{"formula": "AuSnTe", "sg": "#29", "xc": "r²SCAN+rVV10", "occupation n_5d per Au atom": 9.5, "DOS-weighted average of E − EF over occupied Au 5d states [eV]": -5.23, "occupation n_5s per Sn atom": 1.7, "DOS-weighted average of E − EF over occupied Sn 5s states [eV]": -7.11, "occupation n_5p per Sn atom": 2.4, "DOS-weighted average of E − EF over occupied Sn 5p states [eV]": -3.59}
{"formula": "SrNbNiAs2", "sg": "I-4m2", "xc": "r2SCAN", "occupation n_4p per As atom": 4.0, "DOS-weighted average of E − EF over occupied As 4p states [eV]": -3.87}
{"formula": "CsGdZnPo₃", "sg": "#63", "xc": "r²SCAN+rVV10", "occupation n_5p per Cs atom": 6.0, "DOS-weighted average of E − E_VBM over occupied Cs 5p states [eV]": -8.93, "occupation n_5d per Gd atom": 1.9, "DOS-weighted average of E − E_VBM over occupied Gd 5d states [eV]": -2.51, "occupation n_4f per Gd atom": 7.1, "DOS-weighted average of E − E_VBM over occupied Gd 4f states [eV]": -5.47}
{"formula": "ZrFe₅", "sg": "#191", "xc": "r2SCAN", "occupation n_4d per Zr atom": 3.1, "DOS-weighted average of E − EF over occupied Zr 4d states [eV]": -2.33, "occupation n_3d per Fe atom": 6.8, "DOS-weighted average of E − EF over occupied Fe 3d states [eV]": -2.44}